Within r2SCAN-D4//ωB97X-D3(BJ), the gas-phase reaction Pt(CH3)2(CO)2 + HBr → Pt(CH3)Br(CO)2 + CH4 (remark: the same calculation in ωB97M-V missed its lab check on transition metals' reaction enthalpies) is found to have an enthalpy of reaction at 298 K of -122.4 kJ mol⁻¹.